| crystal | space group | case | functional | remark | result |
|---|---|---|---|---|---|
| Al3Sc | - | (223) surface, L12 structure, unreconstructed, vicinal to (111), lowest-energy edge termination in PBEsol at midway chemical potentials, whose least coordinated atom is Sc with 7 neighbours, with 0.33 more Sc atoms per period than the crystal and its terraces would have | PBEsol | not checked against measurements | workfunction 4.07 eV |
| the reaction AlHCl* → AlH* + Cl* on Ni(111) | - | - | RPBE//rev-vdW-DF2 | - | activation energy from the adsorbed reactant 0.16 eV |
| monoclinic HfO2 | P21/c | La on Hf's site next to interstitial H, charge -1, spin 1/2, about C1 symmetry, nucleus: La with 7 O at 2.24 to 2.48 Å and 1 H at 2.83 Å, part of the defect, 3.51 Å from the atom with the most spin | DD-PBE0 on HSE06 geometries | hardly checked against measurements for such a metal; this charge is never the stable one; the isotropic part lacks core polarization | isotropic part of the ¹³⁹La hyperfine tensor -2.16 MHz; ¹³⁹La dipolar hyperfine term A_dip (A∥ = A_iso + 2A_dip) 0.79 MHz |
| S-doped Σ5 (210)[001] symmetric tilt grain boundary of bcc Mo | - | Γ = 1/0.89 atoms/nm² | r2SCAN | not checked against measurements | surface segregation energy from a substitutional site in bulk Mo, solute at its most stable site on either fracture surface (negative if bound) -5.01 eV |
| gallium(III) arsenide (GaAs) | F-43m, cubic | Bi substituting for As at the Ga core of a 90° Shockley partial, Burgers vector 1/6⟨112⟩, line along ⟨110⟩, glide plane (111), core structure: glide set, with the double-period reconstruction, one defect per 16.0 Å of line | r2SCAN | not checked against measurements | +2/0 charge-state transition energy at the dislocation core, referenced to the bulk valence band edge 0.31 eV |
| glassy InGaZnO4 | - | O atom (bonded to 2 Ga and 1 Zn; to 1 In, 1 Ga and 1 Zn without the defect; 3.45 Å from the defect) at interstitial H (charge -1; as a hydroxyl; nearest metals Ga at 2.4 Å, In at 2.5 Å, In at 2.7 Å, In at 2.9 Å and In at 3.1 Å) | HSE06 on r2SCAN geometries | such values missed their lab check; a learned potential made the glass; metals trap two of the electrons, and in HSE06 such forms are almost never as stable as charge +1; includes a lasting rearrangement of the glass | ¹⁷O quadrupole coupling constant (C_Q) 4.58 MHz |
| gas-phase dissociative ionization e⁻ + GeH2Me → GeH2⁺ (as loosely held pieces) + CH3 + 2 e⁻ | - | - | r2SCAN-D4//ωB97X-D3(BJ) | not checked against measurements | thermochemical threshold Eth(0 K) 11.09 eV |
| gaseous Hf(NMe2)3(NEtMe) | - | name: tris(dimethylamido)(ethylmethylamido)hafnium | B2GP-PLYP-D3(BJ)//ωB97X-D3(BJ) | not checked against measurements; the ion is at best metastable | adiabatic electron affinity -0.75 eV; vertical electron detachment energy of the anion 0.39 eV |